Calculated properties

| crystal | space group | theory | ΔH_mix relative to ZrIrAs (F-43m) and HfIrAs (F-43m) [meV per atom] |
|---|---|---|---|
| hafnium zirconium iridium arsenide HfZrIr2As2 | P-4m2, no. 115 | AM05 | -0.382 |